Calculated properties

Crystal, Functional, Remark, Hf_Ru–V_Ru pair migration barrier along [1-210] [eV], Hf_Ru–V_Ru pair migration barrier along [10-1-2] [eV]
grain-boundary diffusion of Hf along the (10-11)[1-210] symmetric tilt boundary of hcp Ru, RPBE, the same calculation in r2SCAN missed its lab check, 1.92, 2.70